* monoclinic NiHfGe2Si2 (#5): r2SCAN meta-GGA formation energy 0.03 eV per atom
* tetragonal Ga2Pd4Cr4Si5 (#139): GGA-PBE formation energy -0.15 eV per atom